With optB88-vdW//rev-vdW-DF2, we obtain for the reaction CH3CH* + O* → CH3C* + OH* on Rh(100) (remark: the same calculation in rev-vdW-DF2 missed its lab check) an activation barrier from the separately adsorbed reactants of 0.59 eV.
With rev-vdW-DF2, we obtain for the reaction Ir(acac)3* + O* → Ir(CH3C(O)CC(CH3)O)(acac)2* + OH* on Ir(211) precovered with 5.5 O per nm² (1.82 nm² cell, acac: acetylacetonate) (remark: this method missed its lab check on clean surfaces' barriers; the layer rearranges into a higher form than its reference, and a lower one may exist; the search may have missed a lower arrangement of the layer) an activation barrier from the separately adsorbed reactants of 0.98 eV.
With RPBE//rev-vdW-DF2, we obtain for the reaction Ru(dmpd)2* + O* → Ru(dmpd)* + CH3C(CH2)CHC(CH2)(CH3)O* on Ru(10-15) precovered with 5.9 O per nm² (1.69 nm² cell, dmpd: 2,4-dimethylpentadienyl) (remark: the layer rearranges into a higher form than its reference, and a lower one may exist; the search may have missed a lower arrangement of the layer; DFT didn't follow the whole path) an activation barrier from the separately adsorbed reactants of 0.87 eV.
Calculations on the reaction MoCp(CO)2(NO)* + O* → MoCp(CO)(NO)* + CO2* on Mo(321) precovered with 10.8 O per nm² (1.67 nm² surface supercell) with r2SCAN+rVV10//rev-vdW-DF2 (remark: the same calculation in rev-vdW-DF2 missed its lab check on clean surfaces' barriers; the barrier may be too high, as the path starts above the reactants' lowest state; the layer rearranges into a higher form than its reference, and a lower one may exist) yield an activation barrier from the separately adsorbed reactants of 3.07 eV.
Calculations on NH$_3$* + F* → NH$_2$* + HF* over Si/Ti-terminated C54-TiSi$_2$(131), axes labelled so that a < b < c with RPBE//rev-vdW-DF2 yield an activation barrier from the separately adsorbed reactants of 1.88 eV.
Calculations on the reaction ZrF4* + AlH2* → AlH2F* + ZrF3* on Al-terminated D023-ZrAl3(110) with RPBE//rev-vdW-DF2 yield an activation barrier from the separately adsorbed reactants of 0.66 eV.
With rev-vdW-DF2, we obtain for the elementary step NH* + O* → OH* + N* on RuAl(110) with mixed Al/Ru termination (remark: this method missed its lab check) an activation barrier from the separately adsorbed reactants of 1.42 eV.